Calculated properties

According to a collision-limit estimate on ωB97M-V//PBE0-D3(BJ), the gas-phase reaction BMe2Ph → BMe2 + Ph (remark: not checked against measurements) has an upper-bound log10 k(p→∞) at 200 °C, with k in s⁻¹ of -34.6, an upper-bound log10 k(p→∞) at 300 °C, with k in s⁻¹ of -25.1 and an upper-bound log10 k(p→∞) at 400 °C, with k in s⁻¹ of -18.4.